{"formula": "amorphous InGaZnO4 generated with a cooling rate of 3 K/ps", "case": "O atom (bonded to 2 In and 1 Ga; 3.68 Å from the defect) at interstitial H (charge -1; as a hydroxyl; nearest metals Ga at 2.4 Å, In at 2.7 Å, Ga at 2.7 Å, In at 2.9 Å and Ga at 3.2 Å)", "xc": "LAK on r2SCAN geometries", "remark": "such values missed their lab check; a learned potential made the glass; it may ionize in a larger cell; metals trap two of the electrons, and in HSE06 such forms are almost never as stable as charge +1", "nuclear quadrupole coupling constant C_Q of ¹⁷O [MHz]": 4.32}